Calculated properties

Formula; Space group; Theory; Hill shear modulus [GPa]; Young's modulus E in the Hill approximation [GPa]; C11 [GPa]; C12 [GPa]; C13 [GPa]; C33 [GPa]
PdPtZnZr; I-4m2; PET-OMat-S (machine-learned potential); 32.24; 90.34; 156.1; 145.9; 141.5; 216.8